Calculated properties

## Sr2RuNbO6 in P4/mmm, tetragonal, ε = +2% along [110], all other strain components zero
PBE results
N(E) within ~0.2 eV of EF: 0.250 states/eV per atom
maximum local spin moment: 0.908 μB
E(ε) − E(0): 4.026 meV per atom
tension-positive uniaxial stress: 5.289 GPa